Computed values

We ran rev-vdW-DF2 on CH2CHC* dissociation into CHCHC* + H* on ScSi(010) (Sc/Si termination, c < a < b setting) (remark: this method missed its lab check) and found that its activation energy (Ea) relative to the adsorbed reactant state is 0.81 eV.
When the reaction CH2NH* → CHNH* + H* on Mo/Si-terminated tetragonal MoSi2(110) is calculated with RPBE//rev-vdW-DF2, the activation energy (Ea) relative to the adsorbed reactant state is 0.67 eV and the ETS − E(gas-phase reactant) is -0.57 eV.
When the transfer of one hydrogen atom from a ligand of adsorbed Rh(acac)3 onto the Rh(211) surface to leave adsorbed Rh(CH3C(O)CHC(CH2)O)(acac)2 (acac: acetylacetonate) is calculated with r2SCAN+rVV10//rev-vdW-DF2 (remark: the same calculation in rev-vdW-DF2 missed its lab check; the slab's lower magnetic state isn't used), the activation energy (Ea) relative to the adsorbed reactant state is 0.23 eV and the ETS − E(gas-phase reactant) is -3.26 eV.
We ran RPBE//rev-vdW-DF2 on the reaction HCOO* → HCO* + O* on Ru(10-15) (remark: a much lower path may exist) and found that its activation energy (Ea) relative to the adsorbed reactant state is 1.64 eV.
We ran RPBE//rev-vdW-DF2 on the reaction chd* → cyclo[CH2CHCHCHCHCH]* + H* on Si-terminated TiSi(210) (axes b < c < a) (chd: 1,3-cyclohexadiene) (remark: the reactant is unbound in this method, so this means little) and found that its activation energy (Ea) relative to the adsorbed reactant state is 0.77 eV.
When the CHCHO* fragmentation step giving HCO* + CH* on an Ir(111) slab is calculated with optB88-vdW//rev-vdW-DF2 (remark: the same calculation in rev-vdW-DF2 missed its lab check), the activation energy (Ea) relative to the adsorbed reactant state is 0.69 eV.
We ran rev-vdW-DF2 on the reaction SiH* → H* + Si* on Mo(110) precovered with 10.7 O per nm² (1.12 nm² cell) (remark: this method missed its lab check on clean surfaces' barriers; the layer has a lower arrangement that the search missed; the barrier may be far too high, as the path may not begin at the reactant's lowest pose; the layer rearranges into a higher form than its reference, and a lower one may exist; the saddle is mainly another motion than the bond's breaking) and found that its activation energy (Ea) relative to the adsorbed reactant state is 0.54 eV and its transition-state destabilisation relative to the clean surface, both energies referenced to the gas (positive = less stable) is 0.67 eV.
We ran r2SCAN+rVV10//rev-vdW-DF2 on CHCHCHCHCCHC(ads) → CCHCHCHCCHC(ads) + H(ads) on the Ni(111) surface (remark: the same calculation in rev-vdW-DF2 missed its lab check) and found that its activation energy (Ea) relative to the adsorbed reactant state is 0.49 eV.
When C2H6(ads) → C2H5(ads) + H(ads) on Si-terminated IrSi(011) (axes b < a < c) is calculated with RPBE//rev-vdW-DF2 (remark: the reactant is unbound in this method, so this means little), the activation energy (Ea) relative to the adsorbed reactant state is 1.23 eV.
When CH3NCHC* dissociation to CH2NCHC* + H* on the CoSi(100) surface exposing both Co and Si is calculated with rev-vdW-DF2 (remark: this method missed its lab check), the activation energy (Ea) relative to the adsorbed reactant state is 1.33 eV.
We ran optB88-vdW//rev-vdW-DF2 on the reaction cyclo[CH2CH2CHCHCH]* → CpH* + H* on Si-terminated MnP-type RhSi(011) (axes b < a < c) (remark: the same calculation in rev-vdW-DF2 missed its lab check) and found that its activation energy (Ea) relative to the adsorbed reactant state is 0.83 eV.
We ran RPBE//rev-vdW-DF2 on the reaction Al(CH3)F2* → Al(CH3)F* + F* on Al/Ni-terminated NiAl(110) and found that its activation energy (Ea) relative to the adsorbed reactant state is 0.66 eV and its ETS − E(gas-phase reactant) is -0.33 eV.
We ran r2SCAN+rVV10//rev-vdW-DF2 on the W(CH3)2(CH)* fragmentation step giving W(CH3)2* + CH* on an W(110) slab (remark: the same calculation in rev-vdW-DF2 missed its lab check; the saddle has no imaginary mode on a rigid slab; the barrier may be too low, as DFT didn't follow the whole path) and found that its activation energy (Ea) relative to the adsorbed reactant state is 0.42 eV.
When H elimination from adsorbed cyclo[CH2CH2CH2CH2CH] to adsorbed cyclo[CH2CH2CH2CHCH] plus adsorbed H on the Si-terminated TaSi2(10-12) surface is calculated with r2SCAN+rVV10//rev-vdW-DF2 (remark: the same calculation in rev-vdW-DF2 missed its lab check), the activation energy (Ea) relative to the adsorbed reactant state is 1.09 eV.
We ran rev-vdW-DF2 on the reaction SiCl* → Cl* + Si* on Si/Ti-terminated Ti5Si3(0001) (remark: this method missed its lab check; the program warned about an electronic state; the barrier may be too low, as DFT didn't follow the whole path) and found that its activation energy (Ea) relative to the adsorbed reactant state is 0.06 eV.
We ran optB88-vdW//rev-vdW-DF2 on the reaction Ni(CH3N(CH3)CH2C(CH3)O)(dmap)* → Ni(dmap)* + CH3N(CH3)CH2C(CH3)O* on Ni/Si-terminated NiSi(111) (dmap: 1-dimethylamino-2-propoxide) (remark: the same calculation in rev-vdW-DF2 missed its lab check; the saddle has no imaginary mode on a rigid slab; the surface itself rearranges; further bonds break past the saddle) and found that its activation energy (Ea) relative to the adsorbed reactant state is 0.38 eV.
We ran r2SCAN+rVV10//rev-vdW-DF2 on the reaction CCHCHC* → CHCHC* + C* on Al-terminated θ-CuAl2(001) (remark: the same calculation in rev-vdW-DF2 missed its lab check) and found that its activation energy (Ea) relative to the adsorbed reactant state is 1.29 eV.
We ran RPBE//rev-vdW-DF2 on the reaction SiH2Cl* → SiHCl* + H* on Si-terminated HfSi(210) (axes b < c < a) and found that its activation energy (Ea) relative to the adsorbed reactant state is 0.32 eV.
When CH3CHCH2* dissociation to CH3CCH2* + H* on the RhAl(110) surface exposing both Al and Rh is calculated with RPBE//rev-vdW-DF2, the activation energy (Ea) relative to the adsorbed reactant state is 0.98 eV and the ETS − E(gas-phase reactant) is 0.78 eV.
We ran RPBE//rev-vdW-DF2 on CH3CC* dissociation to CH2CC* + H* on the IrAl(110) surface exposing both Al and Ir and found that its activation energy (Ea) relative to the adsorbed reactant state is 1.08 eV.
When the reaction TiCpCl2* → TiCl2* + (Cp)* on Si-terminated C49-TiSi2(021) (axes a < c < b) is calculated with rev-vdW-DF2 (remark: this method missed its lab check; the surface itself rearranges; a much lower path may exist; DFT didn't follow the whole path), the activation energy (Ea) relative to the adsorbed reactant state is 1.83 eV.
When CH3C(CH2)CH2* dissociation to CH3C(CH)CH2* + H* over ε-TaN(10-11) with N termination is calculated with optB88-vdW//rev-vdW-DF2 (remark: the same calculation in rev-vdW-DF2 missed its lab check), the activation energy (Ea) relative to the adsorbed reactant state is 0.83 eV.
When Hf(NH)Cl3* dissociation to HfNCl3* + H* on the HfN(100) surface exposing both Hf and N is calculated with RPBE//rev-vdW-DF2 (remark: the program warned about an electronic state), the activation energy (Ea) relative to the adsorbed reactant state is 1.86 eV.
We ran r2SCAN+rVV10//rev-vdW-DF2 on the reaction Co(Me-amd)* → Co(CH3NC(CH3)NCH2)* + H* on Al/Co-terminated CoAl(110) (Me-amd: N,N'-dimethylacetamidinate) (remark: the same calculation in rev-vdW-DF2 missed its lab check; the energy of spin polarization is rev-vdW-DF2's; the slab's lower magnetic state isn't used) and found that its activation energy (Ea) relative to the adsorbed reactant state is 0.25 eV.
We ran optB88-vdW//rev-vdW-DF2 on the reaction Sc(cyclo[C(CH2)CHCHCHCH])* → Sc* + cyclo[C(CH2)CHCHCHCH]* on Al/Sc-terminated Al3Sc(111) precovered with 12.1 N per nm² (supercell area of 1.16 nm²) (remark: the same calculation in rev-vdW-DF2 missed its lab check on clean surfaces' barriers; the surface itself rearranges; the layer rearranges into a lower form than its reference; the layer has a lower arrangement that the search missed; counts from the reactant's rearranged layer; the top may be too high, as its layer is in a higher form than the reactant's; may include a further rebuilding of the surface) and found that its activation energy (Ea) relative to the adsorbed reactant state is 2.70 eV.
When the splitting of surface-bound SiH2SiH2 into 2 surface-bound SiH2 fragments on silicon-terminated Mo3Si(110) is calculated with RPBE//rev-vdW-DF2 (remark: a lower path, on which other bonds change too, may exist), the activation energy (Ea) relative to the adsorbed reactant state is 0.78 eV.
We ran RPBE//rev-vdW-DF2 on SiClOC(CH3)(CHC(CH3)(O))* → SiOC(CH3)(CHC(CH3)(O))* + Cl* on the Si-terminated PtSi(011) surface (b < a < c) and found that its activation energy (Ea) relative to the adsorbed reactant state is 0.54 eV.
We ran optB88-vdW//rev-vdW-DF2 on the reaction Mo(N(CH3)2)2(NH)* → Mo(N(CH3)2)(NH)* + N(CH3)2* on Mo/N-terminated β-Mo2N(001) (remark: the same calculation in rev-vdW-DF2 missed its lab check; only an estimate, as no saddle converged) and found that its activation energy (Ea) relative to the adsorbed reactant state is 0.54 eV.